Calculated properties

According to HSE06+SOC, electron carriers in BiInPd$_{2}$Zr$_{2}$ [I$\bar{4}$2d] has a (PF/τ)_max (300 K) of 13 ×10¹⁰ W/(m K² s), a (PF/τ)_max (600 K) of 31 ×10¹⁰ W/(m K² s) and a (PF/τ)_max (900 K) of 50 ×10¹⁰ W/(m K² s).